First-principles data

Formula & Symmetry & Case & Method & Remark & Result \\
\hline
Cu2Cd Laves phase & P63/mmc, #194 & - & RPBE + Boltzmann transport & the same calculation in r2SCAN missed its lab check & electron-phonon resistivity at 373 K along [100] 8.71 μΩ-cm; phonon-limited electrical resistivity along c at 373 K 10.5 μΩ-cm; ρph,avg at 373 K (average over directions) 9.23 μΩ-cm \\
bixbyite indium sesquioxide & Ia-3, #206 & pair made of indium-site molybdenum and an oxygen interstitial, charge +3, C1 symmetry, local vibrational mode: the only one found about its light atoms, mainly a stretch of O-O & RPBE at r2SCAN's lattice & its lab check passed, but had no case like this; the defect has a further local mode, which wasn't calculated & harmonic frequency ω 903 cm⁻¹ \\
amorphous HfO2 surface bearing 6.7 OH groups per nm² & - & reaction [C4H10N]* + HfCp(NMe2)3 → NMe2* + [C4H10N]Hf(C5H5)(NMe2)2 (HfCp(NMe2)3 = (cyclopentadienyl)tris(dimethylamido)hafnium) at a full inhibitor layer of butylamine (bound by BuNH2 + OH* → C4H10N* + H2O; 4.2 per nm²), less one molecule per cell,, supercell area 1.19 nm², p_gas = 10 Pa & transition-state theory on rev-vdW-DF2//r2SCAN+rVV10 & not checked against measurements; from a constrained structure, not a true saddle; one patch of a glass that a learned potential made; the constraint may raise the top; with estimated vibrations & Arrhenius Ea of the reaction from the adsorbed state at 250 °C 1.46 eV; log k (base 10, k in s⁻¹) for the surface reaction from the adsorbed state at 250 °C -6.0; log10 of the fraction of impinging molecules that react at 250 °C -19.2 \\
a-Si3N4 surface bearing 4.3 NH2 groups and 4.3 NH groups per nm² & - & dicarbonyl(methylcyclopentadienyl)(nitrosyl)molybdenum adsorbed on a full inhibitor layer of acetic acid (bound by AcOH + NH2* → C2H3O2* + NH3; 4.3 per nm²), A = 1.16 nm² per cell & r2SCAN+rVV10 & not checked against measurements; one patch of a glass that a learned potential made; the slab has a lower form & E_ads of the molecule (negative = bound) -0.88 eV \\
α-cristobalite SiO2(101) with 4.9 Q³ silanols/nm² & - & C atom (in C12H29HfO4; bonded to H, O and 2 C; C-O 1.46 Å, C-C 1.51 to 1.52 Å) of reacted Hf(OiPr)4 (turned into C12H29HfO4 (with H from the slab, on O)), 0.61 nm⁻² coverage & r2SCAN+rVV10 & other products may be lower & d_C-H 1.09 Å; z coordinate relative to the highest non-hydrogen atom of the slab without adsorbate 1.6 Å \\
O2 substituting for Te in freestanding monolayer 2H-MoTe2 & - & - & rev-vdW-DF2 & - & charge state with the lowest formation energy at midgap EF 0.00 e \\
D022 Al3Ta(112) with a flat, clean surface & - & primitive surface cell & r2SCAN & not checked against measurements & fraction of electrons reflected into a different band 0.15 \\
elementary step H2O* → OH* + H* on Cl-covered Rh(111) with 7.0 preadsorbed Cl atoms per nm² & - & in-plane cell area 1.01 nm² & RPBE//rev-vdW-DF2 & - & Ea from the adsorbed reactant 1.63 eV; reverse reaction barrier with respect to separately adsorbed products 0.49 eV; transition-state level on the energy profile, with the gas-phase reactant as zero 1.55 eV; difference in gas-referenced transition-state energy between the covered and clean surfaces (covered − clean) 0.62 eV \\
alpha-germanium monoselenide & Pnma, #62 & copper interstitial, under the most favourable growth conditions for the dopant, Δμ_Cu = -0.21 eV relative to the elemental phase & r2SCAN+rVV10 with HSE06 band edges & a lower state may be missing; the defect may not keep this charge in a larger cell; not checked against measurements & defect formation energy at the valence band maximum (q = +3) 0.93 eV; defect formation energy at the valence band maximum (q = +2) 0.60 eV \\
an isolated pair of neutral Rh and Xe atoms & - & lowest electronic state found, relative to the separate atoms & scalar-relativistic r2SCAN & not checked against measurements & interaction energy at a separation of 2.4 Å -0.010 eV; interaction energy at a separation of 2.6 Å -0.076 eV \\
isolated neutral S–Ge diatomic system & - & unrestricted formalism, lowest electronic state obtained & scalar-relativistic r2SCAN & - & number of unpaired electrons (nα − nβ) at r = 1.1 Å 0.00; number of unpaired electrons (nα − nβ) at r = 1.2 Å 0.00; number of unpaired electrons (nα − nβ) at r = 1.3 Å 0.00; number of unpaired electrons (nα − nβ) at r = 1.4 Å 0.00; number of unpaired electrons (nα − nβ) at r = 1.5 Å 0.00; number of unpaired electrons (nα − nβ) at r = 1.6 Å 0.00 \\
clean (0001) facet of Ru & - & reaction [C2H3O2]* + HfCp2Cl2 → Cl* + [C2H3O2]Hf(C5H5)2Cl* (HfCp2Cl2 = dichlorobis(cyclopentadienyl)hafnium) at a full inhibitor layer of acetic acid (bound by AcOH → C2H3O2* + ½ H2; 7.6 per nm²), A = 1.57 nm² per cell & rev-vdW-DF2//r2SCAN+rVV10 & not checked against measurements; from a constrained structure, not a true saddle & ETS relative to the separated reactants 3.59 eV; activation barrier from the adsorbed state 3.98 eV \\
gaseous AlMe2(NiPr2) & - & name: (diisopropylamido)dimethylaluminium & PBE0-D3(BJ)//ωB97X-D3(BJ) & - & vertical ionization potential 7.64 eV \\
α-phase AlF3(11-20) & - & reaction Al(CH3)* + F* + Al(CH3)3(g) → Al(CH3)2* + AlF(CH3)2(g) at a top Al atom (originally bonded to 5 F), surface area of 1.39 nm² per cell & r2SCAN+rVV10 & not checked against measurements; a state may be metastable & reaction energy of the ligand uptake step 1.30 eV \\
fluorinated monoclinic ZrO2(-111) with a surface F density of 18.0 × 10¹⁴ cm⁻² & - & surface Zr atom (bonded to 5 F and 4 O; 2.1 Å below the surface's top heavy atom; one of 3 alike) & r2SCAN+rVV10 & the surface is metastable, as it has a lower form & d_min(Zr–F) 1.90 Å; d_max(Zr–F) 2.37 Å; d_min(Zr–O) 2.16 Å; d_max(Zr–O) 2.56 Å \\
the gas-phase dissociative electron attachment e⁻ + BH2(OSiMe3) → BH2 + OSiMe3⁻ & - & - & B2GP-PLYP-D3(BJ)//ωB97X-D3(BJ) & not checked against measurements & thermodynamic energy threshold E_thr at 0 K 3.57 eV \\
YRe4Si2 & P42/mnm, #136 & DFT-r2SCAN optimised crystal structure & PBEsol + Boltzmann transport with a constant mean free path & the same calculation in r2SCAN missed its lab check; so anisotropic that a polycrystal's value can lie far from the mean & apparent carrier concentration from the magnitude of the mean Hall coefficient at 295 K 26.2 ×10²² cm⁻³; 295 K Hall mobility per nm of MFP 0.158 cm²/Vs \\
amorphous TiO2 with 4.1 OH per nm² & - & reaction O-H* + HfCp(OMe)3 → O-Hf(C5H5)(OMe)2* + MeOH (HfCp(OMe)3 = (cyclopentadienyl)trimethoxohafnium), 1.46 nm² cell, gas at 10 Pa & transition-state theory on r2SCAN+rVV10 & this method missed its lab check on sticking probabilities; one patch of a glass that a learned potential made; with estimated vibrations & log10 of the net rate per site in s⁻¹ at 150 °C, ignoring competing reactions 3.8; log10 of the net rate per site in s⁻¹ at 250 °C, ignoring competing reactions 4.1; log10 of the net rate per site in s⁻¹ at 350 °C, ignoring competing reactions 4.1; log10 of the net rate per site in s⁻¹ at 450 °C, ignoring competing reactions 4.0 \\
reaction of [HfF4(OH)2]²⁻ with HF in water to give [HfF5(OH)]²⁻ and H2O & - & - & PBE0-D3(BJ)/SMD//B3LYP-D4 with no outer waters & not checked against measurements, and ωB97M-V/SMD's mean absolute error on binding constants is 8.1 log units & log K value for the reaction at 25 °C 11.6 \\
non-crystalline In–Ga–Zn oxide with [In]:[Ga]:[Zn] = 2:1:2 & - & Zn atom (bonded to 4 O at 1.92 to 2.05 Å), non-defective cell, melt-quench realization 4 & r2SCAN with semicore states & such values missed their lab check; a learned potential made the glass & ⁶⁷Zn C_Q -16.1 MHz \\
clean Ge(001)-2×1 with −3.0% in-plane biaxial strain & - & neutral Si atom on Ge's site, A = 1.20 nm² per surface cell & RPBE//r2SCAN+rVV10 & r2SCAN+rVV10 missed its lab check & segregation energy from the ninth to the sixth atomic layer, negative if favourable -0.01 eV \\
diamond-cubic Ge & Fd-3m & vacancy of Ge, at the measured lattice, charge -1, spin 1/2, about Cs symmetry, nucleus: Ge with 3 Ge at 2.48 to 2.57 Å, 3.49 Å from the atom with the most spin, mean of 2 alike & HSE06 & probably depends on the cell's size; sensitive to the k-mesh & net spin within the atom's Voronoi cell 0.031 electrons; s-orbital spin population in the atom's PAW sphere 0.005 electrons; p contribution to the site's PAW-sphere spin magnetisation 0.009 electrons; atomic d spin population ρd (PAW sphere) 0.002 electrons \\
polar orthorhombic (Pca21) HfO2 with Y on 6.25% of the cation sites and compensating vacancies on 1.56% of the O sites & - & (001) film at +1% biaxial strain, one quasi-random Hf30Y2O63 cell, single domain, axis 1 the long one and 3 along the polarization as counted from fluorite & r2SCAN+rVV10 & not checked against measurements & stiffness coefficient C44 89 GPa; stiffness coefficient C55 79 GPa; stiffness coefficient C66 116 GPa \\
aqueous cleavage of the Si-N bond of SiCl(OH)2-NHSiH3 (a cluster model of nitride with leftover Cl) by water (helped by H3PO4) & - & explicit solvation by 3 further H2O, 1 mol dm⁻³ etchant, by an associative mechanism & ωB97M-V/SMD//B3LYP-D4 & this method missed its lab check; ωB97M-V's Si-N barriers are far below those from measured etch rates & ΔG‡ component at 25 °C from the electronic energy in vacuum -63.4 kJ mol⁻¹; implicit-solvent correction to the activation free energy at 25 °C 47.7 kJ mol⁻¹; zero-point component ΔE_ZPE of the Gibbs activation energy at 25 °C 3.9 kJ mol⁻¹; thermal enthalpy term ΔH‡_therm of the Gibbs energy of activation at 25 °C -4.2 kJ mol⁻¹; −TΔS‡ at 25 °C 65.0 kJ mol⁻¹ \\
cleavage of the Ga–O bond by H3PO4 in water for the GaF2(H2O)-OGa(OH)2(H2O) cluster model of Ga2O3 & - & 3 added explicit waters, c(etchant) = 1 mol/L, via initial addition of the new group to the metal & ωB97M-V/SMD//B3LYP-D4 & this method missed its lab check; the metal has fewer neighbors than in many solids, so may react far more easily than its film; the metal may hold too few waters; ωB97M-V's barriers on metals are below measured ones; forms with a further bridge, which can be much lower, were left out & ΔG‡ component at 25 °C from the electronic energy in vacuum 22.4 kJ mol⁻¹; implicit-solvent correction to the activation free energy at 25 °C 18.8 kJ mol⁻¹; zero-point component ΔE_ZPE of the Gibbs activation energy at 25 °C -0.8 kJ mol⁻¹; thermal enthalpy term ΔH‡_therm of the Gibbs energy of activation at 25 °C -3.8 kJ mol⁻¹; −TΔS‡ at 25 °C 7.0 kJ mol⁻¹ \\
diamond cubic Si & Fd-3m & interstitial H next to interstitial O, net spin 0 μB at charge +1 and 1 μB at charge 0 & DD-r2SCAN & one charge is never the lowest (negative U); such values missed their lab check & E(q = +1, Req of q = 0) − E(q = +1, Req of q = +1) 0.09 eV; electron–phonon coupling strength (Huang–Rhys factor) in charge state +1, from the geometry of charge state 0 2.9; effective vibrational energy ħΩ of the charge +1 state along the +1/0 configuration coordinate 31 meV; E(q = 0, Req of q = +1) − E(q = 0, Req of q = 0) 0.06 eV; electron–phonon coupling strength (Huang–Rhys factor) in charge state 0, from the geometry of charge state +1 2.7; effective vibrational energy ħΩ of the charge 0 state along the +1/0 configuration coordinate 22 meV \\
SiCl3I* on Si-terminated CoSi2(111) & - & - & optB88-vdW//rev-vdW-DF2 & the same calculation in rev-vdW-DF2 missed its lab check on binding energies & adsorption Gibbs free energy ΔG_ads(T, p) at T = 200 °C and p = 10 Pa, harmonic approximation 0.68 eV; adsorption Gibbs free energy ΔG_ads(T, p) at T = 300 °C and p = 10 Pa, harmonic approximation 0.93 eV; adsorption Gibbs free energy ΔG_ads(T, p) at T = 400 °C and p = 10 Pa, harmonic approximation 1.18 eV \\
gaseous AuBr & - & name: gold monobromide & PBE0-D3(BJ)//ωB97X-D3(BJ) & not checked against measurements; includes a large, rough spin-orbit shift & vertical ionization potential 9.73 eV; first adiabatic ionization energy 9.74 eV \\
low-density amorphous structure of InGaZnO4 at 5.53 grams per cubic centimetre & - & Zn atom (bonded to 4 O; 3.61 Å from the defect) at an O vacancy (charge +2; the missing O was bonded to 2 In and 1 Ga; nearest metals In at 2.1 Å, In at 2.5 Å, Ga at 2.6 Å, Ga at 3.2 Å and Zn at 3.6 Å) & LAK on r2SCAN geometries & such values missed their lab check; a learned potential made the glass; includes a lasting rearrangement of the glass & ⁶⁷Zn C_Q -12.8 MHz \\
aqueous cleavage of the Ti-N bond of Ti(OOH)(OH)2-NHTi(OH)3 (a cluster model of titanium nitride in peroxide) by HF with H3O⁺ & - & route starting with metal binding of the new group, in 1 M pre-associated etchant with 3 extra explicit solvent waters & ωB97M-V/SMD//B3LYP-D4 & this method missed its lab check; no saddle was found, so a constrained structure stands in for it; includes the metal's uptake of water; the metal may hold too few waters; forms with a further bridge, which can be much lower, were left out & ΔG(isolated reactants → transition state 2) for cleavage of the Ti–N bond at 25 °C -28.7 kJ mol⁻¹ \\
TiBr4 on Br-covered, Si-terminated TiSi2(111) (C54 phase, Br coverage 8.8 nm⁻²) & - & in-plane cell area 1.36 nm² & RPBE//rev-vdW-DF2 & the same calculation in rev-vdW-DF2 missed its lab check on clean surfaces; the surface itself rearranges; it may split as it lands; an adsorbed state may be short-lived; the layer has a lower arrangement that the search missed; the search may have missed a lower arrangement of the layer; may include a further rebuilding of the surface; the layer is metastable; it binds differently on the clean surface & ΔE_ads relative to the clean surface (positive = weaker adsorption) -0.27 eV \\
gaseous AlBr3(NCMe)⁻ & - & doublet, anion of: (acetonitrile)tribromoaluminium & ωB97X-D3(BJ) & - & center-to-ligand Al-Br separation 2.315 Å; Al–N separation 1.829 Å; Br-Al-Br bond angle (min.) 109 degrees; widest Br–Al–Br angle 110 degrees; min ∠Br-Al-N 108 degrees; widest Br–Al–N angle 113 degrees \\